Crystal, Symmetry, Theory, Formation energy [eV/atom]
CdK2SiSe4, #121, MS0, -0.80